DFT results

With rev-vdW-DF2, we obtain for the reaction CH3C(CH3)NC(CH3)(O)O* → CH3C(CH3)NC(CH3)O* + O* on Cu(111) a C-O distance in the transition state (breaking bond) of 1.91 Å, a magnitude of the transition state's imaginary frequency (rigid slab) of 245 cm-1, a net Bader charge on the adsorbate in the transition state of -1.08 e and a zero-point correction to the forward barrier of -0.04 eV. Calculations on CH<sub>2</sub>OH* dissociation into CH<sub>2</sub>* and OH* on Rh(111) with rev-vdW-DF2 yield a C-O distance in the transition state (breaking bond) of 2.08 Å, a magnitude of the transition state's imaginary frequency (rigid slab) of 290 cm-1, a net Bader charge on the adsorbate in the transition state of -0.34 e and a zero-point correction to the forward barrier of -0.11 eV. With rev-vdW-DF2, we obtain for the dissociation of adsorbed CH<sub>3</sub>C(O)CHC(CH<sub>2</sub>)O into adsorbed CH<sub>3</sub>CCHC(CH<sub>2</sub>)O and O on Mo(321) a C-O distance in the transition state (breaking bond) of 1.80 Å, a magnitude of the transition state's imaginary frequency (rigid slab) of 407 cm-1, a net Bader charge on the adsorbate in the transition state of -2.27 e and a zero-point correction to the forward barrier of -0.07 eV. With rev-vdW-DF2, we obtain for the reaction CH2C(C)C(C)CH2O* → CH2C(C)C(C)CH2* + O* on Ru(0001) a C-O distance in the transition state (breaking bond) of 1.99 Å, a magnitude of the transition state's imaginary frequency (rigid slab) of 391 cm-1, a net Bader charge on the adsorbate in the transition state of -1.67 e and a zero-point correction to the forward barrier of -0.06 eV. Calculations on the dissociation of adsorbed CH<sub>3</sub>C(O)O into adsorbed CH<sub>3</sub>CO and O on Ir(211) with rev-vdW-DF2 yield a C-O distance in the transition state (breaking bond) of 1.83 Å, a magnitude of the transition state's imaginary frequency (rigid slab) of 321 cm-1, a net Bader charge on the adsorbate in the transition state of -0.83 e and a zero-point correction to the forward barrier of -0.07 eV. Calculations on cleavage of oxygen from surface-bound CH<sub>3</sub>C(CH)O, with CH<sub>3</sub>CCH and O both staying adsorbed, on CoSi<sub>2</sub>(111) terminated by silicon with rev-vdW-DF2 yield a C-O distance in the transition state (breaking bond) of 1.92 Å, a magnitude of the transition state's imaginary frequency (rigid slab) of 335 cm-1, a net Bader charge on the adsorbate in the transition state of -2.00 e and a zero-point correction to the forward barrier of -0.06 eV. With rev-vdW-DF2, we obtain for the reaction HCHO* → CH2* + O* on Al/Ni-terminated NiAl(110) a C-O distance in the transition state (breaking bond) of 2.08 Å, a magnitude of the transition state's imaginary frequency (rigid slab) of 322 cm-1, a net Bader charge on the adsorbate in the transition state of -1.55 e and a zero-point correction to the forward barrier of -0.08 eV. With rev-vdW-DF2, we obtain for CH<sub>2</sub>OH(ads) → CH<sub>2</sub>(ads) + OH(ads) on mixed-terminated (Al/Co) CoAl(110) a C-O distance in the transition state (breaking bond) of 1.89 Å, a magnitude of the transition state's imaginary frequency (rigid slab) of 288 cm-1, a net Bader charge on the adsorbate in the transition state of -0.92 e and a zero-point correction to the forward barrier of -0.06 eV.